Calculated properties

Q: What does r²SCAN give for the CoAs2O6(0001) surface in P-31m?
A: The surface energy is 0.89 J/m2.

Task: estimate the r²SCAN result for the Ti2PdCu2(111) surface in P4/nmm.
Answer: surface energy 1.95 J/m2

Task: estimate the r²SCAN+rVV10 result for the cubic perovskite CsSnCl3(221) surface.
Answer: surface energy 0.19 J/m2

Q: What does r²SCAN+rVV10 give for the (100) surface of Ag2PdP2O7 in C2/c?
A: The surface energy is 0.72 J/m2.